Relaxed structures from a DFT study of the reaction Ta-N + HBr → Ta-Br + H-N of one molecule with one Ta-N bond in amorphous Ta3N5

They can include metastable forms, forms that only their symmetry keeps from distorting, and reference structures, such as a clean host or a free molecule. Many lattices were held, and may come from another functional. Learned potentials proposed many of the starting structures, and made any amorphous part.

A cell of the film after the reaction (1 Br, 1 H, 70 N and 42 Ta atoms), relaxed in r2SCAN+rVV10:
114
Lattice="11.496 -0.0152 -0.0199 -0.0121 10.8739 -0.235 -0.017 -0.2345 10.8884" pbc="T T T"
N 4.514 7.532 0.028
N 0.471 0.894 0.281
N 0.843 3.48 0.372
Ta 2.335 1.975 0.501
Ta 2.573 7.924 0.536
N 4.539 1.288 0.682
Ta 10.2 3.914 0.796
Ta 6.527 1.069 0.927
N 8.267 4.607 0.857
Ta 10.145 0.514 1.066
N 6.947 7.263 1.201
N 9.355 9.444 1.153
Ta 1.955 4.882 1.301
H 4.162 3.651 1.547
N 0.839 8.29 1.515
N 3.438 9.268 1.83
N 5.988 10.151 1.793
N 2.308 0.629 1.911
N 3.212 3.513 1.914
Ta 5.249 8.364 1.857
N 8.367 1.062 2.19
N 0.249 5.381 2.26
Ta 7.109 5.534 2.263
N 2.797 6.513 2.27
Ta 4.167 0.368 2.399
Ta 1.307 9.941 2.391
N 10.26 3.363 2.679
N 11.034 0.013 2.816
N 5.86 1.632 2.882
N 5.386 4.787 2.925
Ta 0.724 7.086 3.151
Br 1.048 2.351 3.329
Ta 9.633 9.623 3.268
N 7.688 3.746 3.602
N 5.156 7.371 3.559
N 10.486 7.913 3.593
N 7.705 9.093 3.582
Ta 9.027 2.362 3.679
Ta 3.841 5.851 3.802
N 7.83 6.404 3.815
Ta 6.825 0.105 3.923
Ta 5.794 3.186 4.115
N 1.606 9.089 4.071
Ta 11.4 4.406 4.221
N 3.603 1.095 4.325
N 1.634 5.832 4.52
N 5.414 9.847 4.565
N 8.694 0.455 4.781
N 10.255 5.759 4.762
Ta 6.561 8.132 4.796
N 4.095 4.003 5.057
Ta 2.651 2.603 5.204
Ta 8.24 5.127 5.221
N 9.918 3.105 5.35
N 10.609 9.648 5.333
N 6.128 1.419 5.452
Ta 10.237 7.597 5.663
N 0.864 0.931 5.812
N 3.81 6.511 5.806
Ta 1.091 9.864 5.798
Ta 4.454 0.303 5.966
N 1.049 3.842 5.968
N 6.698 3.83 5.965
N 6.615 6.261 5.965
Ta 9.085 10.541 6.293
Ta 1.813 5.769 6.542
N 0.538 7.694 6.458
N 8.543 8.55 6.458
Ta 11.281 2.28 6.563
N 3.133 9.704 6.583
Ta 5.128 4.94 6.708
N 3.094 1.798 6.813
N 6.024 8.708 6.834
N 9.144 6.107 6.867
Ta 4.158 7.852 7.225
Ta 6.651 2.244 7.288
Ta 7.463 7.126 7.525
N 7.558 0.311 7.706
N 10.133 0.93 7.686
N 3.029 4.545 7.794
N 5.093 0.849 8.029
N 0.764 9.882 7.961
N 0.36 5.691 8.07
N 2.557 7.135 8.106
N 5.406 3.56 8.208
N 5.232 6.382 8.235
N 8.16 2.938 8.346
Ta 3.752 2.379 8.496
N 0.527 2.547 8.468
Ta 6.207 9.939 8.453
Ta 0.745 7.872 8.572
Ta 2.791 10.038 8.645
Ta 9.938 5.893 8.766
N 4.48 9.2 8.955
N 7.907 5.779 9.149
Ta 0.151 0.662 9.228
N 7.197 8.246 9.233
N 10.322 7.697 9.326
Ta 8.521 1.2 9.394
Ta 1 4.185 9.366
N 2.487 0.949 9.517
Ta 3.819 5.335 9.516
N 9.913 10.5 9.667
Ta 7.272 3.988 9.987
N 1.885 8.805 9.973
N 3.067 3.492 10.064
N 10.676 4.768 10.123
N 7.382 10.512 10.148
Ta 8.902 8.973 10.232
Ta 6.289 6.773 10.303
N 6.971 2.122 10.466
N 5.596 4.85 10.509
N 2.089 5.841 10.537
N 9.728 2.031 10.792

A cell of the film after the reaction (1 Br, 1 H, 70 N and 42 Ta atoms), relaxed in r2SCAN+rVV10:
114
Lattice="11.496 -0.0152 -0.0199 -0.0121 10.8739 -0.235 -0.017 -0.2345 10.8884" pbc="T T T"
N 4.481 7.527 0.002
N 0.617 0.668 0.294
Ta 2.375 1.877 0.423
N 1.019 3.436 0.39
Ta 2.481 7.877 0.486
N 4.472 1.323 0.703
Ta 10.262 3.865 0.74
N 8.403 4.671 0.943
Ta 10.231 0.49 1.011
Ta 6.56 1.048 0.975
N 9.386 9.437 1.123
N 6.887 7.284 1.208
N 0.83 8.416 1.458
Ta 1.793 4.889 1.561
N 3.373 9.41 1.687
Ta 5.122 8.358 1.816
N 5.986 10.09 1.843
N 8.516 1.135 1.948
N 2.252 1.013 2.192
N 0.129 5.543 2.166
Ta 7.072 5.558 2.222
N 2.808 6.551 2.204
Ta 1.286 10.158 2.292
Ta 4.159 0.404 2.382
N 10.612 3.162 2.512
N 10.995 0.076 2.846
N 5.967 1.56 2.896
N 5.391 4.654 2.895
Ta 0.778 7.305 3.141
N 2.257 3.904 3.183
Ta 9.606 9.576 3.2
Ta 9.197 2.18 3.515
N 5.083 7.309 3.487
N 10.429 7.848 3.523
N 7.871 3.604 3.772
Ta 3.762 5.745 3.821
N 7.774 6.376 3.794
N 7.732 9.056 3.791
N 1.563 9.129 3.924
Ta 6.724 -0.001 4.011
Ta 0.014 4.351 4.022
Ta 5.911 3.152 4.145
N 3.763 1.25 4.223
N 1.674 6.109 4.528
N 5.294 9.808 4.575
N 8.647 0.501 4.706
N 10.267 5.554 4.747
N 10.629 2.614 4.847
Ta 2.675 2.683 4.808
Ta 6.425 8.025 4.758
N 4.199 4.012 5.125
Ta 8.234 5.158 5.242
N 10.612 9.683 5.173
N 1.26 0.868 5.446
N 6.108 1.375 5.475
Ta 10.213 7.599 5.584
Ta 1.095 9.885 5.684
N 1.155 3.959 5.838
N 3.904 6.487 5.811
Ta 4.338 0.38 5.98
N 6.745 3.839 6.035
N 6.648 6.304 6.032
Ta 9.148 10.591 6.238
Ta 0.081 2.054 6.429
N 0.475 7.712 6.368
Ta 1.865 6.025 6.512
N 3.112 9.782 6.507
N 3.182 2.037 6.614
H 0.472 4.185 6.594
Ta 5.16 4.911 6.744
N 8.746 8.682 6.662
N 9.169 6.294 6.816
N 6.099 8.74 6.804
Br 9.77 3.746 7.167
Ta 6.551 2.171 7.292
Ta 4.284 7.783 7.283
N 10.383 0.86 7.5
Ta 7.574 7.245 7.515
N 7.641 0.358 7.722
N 2.504 7.471 7.896
N 0.709 9.924 7.869
N 5.042 0.828 7.986
N 2.925 4.648 7.953
N 0.444 5.798 8.073
N 5.292 3.503 8.18
N 5.168 6.337 8.328
Ta 3.629 2.353 8.417
N 0.808 2.522 8.396
Ta 6.201 9.954 8.411
Ta 0.617 7.96 8.516
Ta 2.753 9.922 8.537
N 7.883 2.841 8.555
Ta 9.985 5.83 8.764
N 4.499 9.2 8.927
N 7.95 5.78 9.133
Ta 0.182 0.726 9.234
N 7.199 8.261 9.248
Ta 1.158 4.219 9.369
N 10.286 7.68 9.361
N 2.491 0.827 9.462
Ta 8.408 1.203 9.516
N 9.879 10.503 9.611
Ta 3.864 5.193 9.684
N 1.81 8.741 9.905
Ta 7.359 4.048 10.095
N 10.806 4.744 10.105
N 7.291 10.532 10.134
N 3.196 3.369 10.18
Ta 8.921 8.963 10.191
Ta 6.265 6.792 10.286
N 2.143 5.779 10.546
N 9.986 1.997 10.567
N 5.696 4.836 10.614
N 7.151 2.218 10.806
